| Compound | Symmetry | Case | Method | Remark | Result |
|---|---|---|---|---|---|
| InGa3Al2N6 | Cm | - | hybrid DFT (HSE06) | without LO-TO splitting | maximum zone-center phonon frequency (no LO-TO splitting) 767 cm-1 |
| M'-yttrium tantalate | P2/c | -1.5% biaxial strain in the (010) plane | EV93 | - | one-third of the trace of the high-frequency dielectric tensor 4.452; polarization-averaged long-wavelength refractive index 2.110 |